* InAlB2N4 (space group Pm): DFT-LDA (remark: doubtful: it includes the strain energy of another functional's geometry) formation energy per atom -0.9 eV/atom
* Al5As2Sb3 (space group R3m): optB88-vdW (remark: doubtful: it includes the strain energy of another functional's geometry) formation energy per atom -0.3 eV/atom
* YPd2Al3 (space group P6/mmm): PET-OMat-S (machine-learned potential) formation energy per atom -0.9 eV/atom
* LaNiSn₂Ge (space group I4mm, tetragonal): HSE06 hybrid DFT formation energy per atom -0.6 eV/atom
* Sc₂YGaN₄ (space group C2/m, monoclinic): DFT (PBEsol) formation energy per atom -1.4 eV/atom
* GaAlB₂N₄ (space group Amm2, orthorhombic): DFT (PBEsol) formation energy per atom -0.9 eV/atom
* Cu₂NiO₂ (space group R3̄m, rhombohedral): r2SCAN meta-GGA (remark: doubtful) formation energy per atom -0.6 eV/atom
* SrPb5Te6 (space group C2/m): DFT-LDA (remark: doubtful: it includes the strain energy of another functional's geometry) formation energy per atom -0.6 eV/atom
* In₂STe₂ (space group Imm2, orthorhombic): DFT (PBEsol) formation energy per atom -0.3 eV/atom
* TeAsI (space group P3m1, trigonal): r2SCAN+D3(BJ) formation energy per atom -0.2 eV/atom
* LiZn₂AlO₄ (space group I4̄2m, tetragonal): r2SCAN+D3(BJ) formation energy per atom -2.3 eV/atom
* TaVNi₆ (space group Cmmm, orthorhombic): AM05 (remark: doubtful: it includes the strain energy of another functional's geometry) formation energy per atom -0.3 eV/atom
* Mg₂SiGeSe₆ (space group R3, rhombohedral): DFT (PBEsol) formation energy per atom -0.6 eV/atom
* Mg₃Mn₂HgS₆ (space group P3m1, trigonal): optB86b-vdW (remark: not the ground state; doubtful: it includes the strain energy of another functional's geometry) formation energy per atom -1.0 eV/atom
* KZn₂BO₃Br₂ (space group R32, rhombohedral): SevenNet-0 (machine-learned potential) formation energy per atom -1.8 eV/atom
* HfZrHg2 (space group P4mm): MACE-MPA-0 (machine-learned potential) formation energy per atom -0.1 eV/atom
* Sc₈CuRuRh₂ (space group I4/mmm, tetragonal): PET-MAD-S 1.6 (machine-learned potential) formation energy per atom -0.5 eV/atom
* PdCu4 (space group I4/m): MACE-MPA-0 (machine-learned potential) formation energy per atom -0.1 eV/atom
* Sc3AsS2 (space group Immm): DFT (PBEsol) formation energy per atom -1.8 eV/atom
* BeAg₂TiO₄ (space group I4̄2m, tetragonal): r2SCAN+D3(BJ) formation energy per atom -1.9 eV/atom
* Pt₂Te₂SeS (space group Pm, monoclinic): DFT-LDA (remark: doubtful: it relaxed to a cell whose proportions differ from the given one's by over 8%) formation energy per atom -0.4 eV/atom
* GaInAsSb (space group Pmm2, orthorhombic): DFT (PBEsol) formation energy per atom -0.1 eV/atom
* Ru₃Zn (space group P4/mmm, tetragonal): MACE-MPA-0 (machine-learned potential) formation energy per atom 0.1 eV/atom
* CuPdAu₇ (space group P312, trigonal): DFT (PBEsol) formation energy per atom 0.0 eV/atom
* beta-Cr2N (space group P-31m): DFT-LDA (remark: doubtful: it includes the strain energy of another functional's geometry) formation energy per atom -0.8 eV/atom [experiment: formation enthalpy = -25.2 kcal/mol (hexagonal)]
* ZrV3C2N2 (space group Pmmm): HSE06 hybrid DFT (remark: doubtful: it includes the strain energy of another functional's geometry) formation energy per atom -0.9 eV/atom
* GaAlO3 (space group R32): RPA@r2SCAN formation energy per atom -2.8 eV/atom
* Ag₃AsS₄ (space group Pmn2₁, orthorhombic): r2SCAN meta-GGA formation energy per atom -0.2 eV/atom
* Nb₃Mo₅ (space group Cmmm, orthorhombic): rev-vdW-DF2 formation energy per atom -0.1 eV/atom
* LuCuS2 (space group P-421m): DFT (PBEsol) formation energy per atom -1.3 eV/atom
* BiTaO₄ (space group Cmc2₁, orthorhombic): MACE-MPA-0+D3(BJ) (machine-learned potential) formation energy per atom -2.5 eV/atom
* CaAuMgSi₂ (space group I4̄m2, tetragonal): PET-MAD-S 1.6 (machine-learned potential) formation energy per atom -0.5 eV/atom